First-principles data

Hf3Ni2Si3 [Cmcm] by r2SCAN (remark: metallic, and in good metals electrons carry most of the heat) → B/G ratio 1.76, longitudinal wave velocity 5.57 km/s, shear-wave speed cs 3.17 km/s, average sound velocity 3.52 km/s, Debye temperature 425 K, minimum lattice thermal conductivity κ_min 1.1 W m-1 K-1
Ni3Ge [Pmmn] by r2SCAN → volume-normalized absorption cross section of a small nanosphere in water (400–700 nm) 22 μm²/μm³, volume-normalized absorption cross section of a small nanosphere in water (700–1350 nm) 5.0 μm²/μm³